DFT results

[r2SCAN+rVV10] bare Ge(100) with asymmetric dimers in a p(2×2) arrangement, reaction Hf(NEtMe)4 → Hf(NEtMe)3* + NEtMe* (dissociative adsorption), 1.28 nm² surface cell: r(Hf-Ge), bond formed, in the product geometry = 2.78 angstrom, r(N-Ge), bond formed, in the product geometry = 1.88 angstrom